hafnium silicide Hf2Si [No. 140], (111) facet
functional: PBEsol
electron work function: 3.89 eV

ScRhSi [Pnma], (001) surface
functional: r2SCAN+rVV10
electron work function: 3.05 eV

YFe2B2 [I4/mmm], (105) surface
functional: r2SCAN
electron work function: 3.07 eV

ZrTaC [C2/m], (31-1) surface
functional: r2SCAN
electron work function: 4.22 eV

intermetallic Tb5NiPb3(11-22) surface [No. 193], nonmagnetic calculation
functional: r2SCAN
electron work function: 3.49 eV

intermetallic TiIr(111) surface [No. 221]
functional: r2SCAN+rVV10
electron work function: 3.77 eV

Sr3Zn4Ge4 [Immm], (017) surface
functional: r2SCAN+rVV10
electron work function: 3.65 eV

hafnium vanadium nitride Hf4VN4 [No. 87], (310) facet
functional: r2SCAN
electron work function: 2.65 eV

aluminum iridium oxide AlIr2O6 [No. 150], (10-10) facet
functional: r2SCAN
electron work function: 6.22 eV

CoNbSn half-Heusler(110) surface, nonmagnetic calculation
functional: r2SCAN
electron work function: 4.41 eV

hafnium copper silicide Hf2CuSi4 [No. 63], (150) facet
functional: PBEsol
electron work function: 4.60 eV

AsLaNi2Sb(201) surface [No. 129], nonmagnetic calculation
functional: r2SCAN
electron work function: 3.47 eV

TiGeSi [Cmcm], (150) surface
functional: r2SCAN
electron work function: 4.41 eV

Ba12SrAu7 [R-3], (10-10) surface
functional: r2SCAN
electron work function: 2.25 eV

intermetallic YTaRu2(331) surface [No. 225]
functional: r2SCAN
electron work function: 3.44 eV

β-BMn(211) surface
functional: r2SCAN
electron work function: 4.54 eV

palladium antimonide Pd20Sb7 [No. 148], (11-23) facet
functional: r2SCAN+rVV10
electron work function: 4.79 eV

yttrium copper antimonide YCu2Sb2 [No. 129], (103) facet
functional: r2SCAN
electron work function: 4.30 eV

intermetallic PrNiSn2(131) surface [No. 63], nonmagnetic calculation
functional: r2SCAN
electron work function: 3.98 eV

palladium telluride Pd3Te4 [No. 12], (20-1) facet
functional: RPBE
electron work function: 4.67 eV

Hf [Fm-3m], (111) surface
functional: r2SCAN
electron work function: 4.51 eV
lab value: Hf (P63/mmc): work function 3.9 eV (commercially pure, 0.2-3% Zr)

scandium magnesium oxide Sc2MgO [No. 166], (10-17) facet
functional: r2SCAN
electron work function: 3.19 eV

lanthanum lead carbide La3PbC [No. 221], (310) facet
functional: r2SCAN+rVV10
electron work function: 2.58 eV

tin phosphide Sn4P3 [No. 166], (0001) facet
functional: r2SCAN
electron work function: 4.61 eV